Simulation summary

1. Ta5Pd (space group P-1): r2SCAN+SOC mean atomic volume 17 Å³/atom
2. La3Cu4Al4 (space group I-42m), Ag substituting for Cu, 1 in 12: DFT (r2SCAN) electronic DOS in a window of about ±0.4 eV centered on the Fermi energy 0.531 states/eV per atom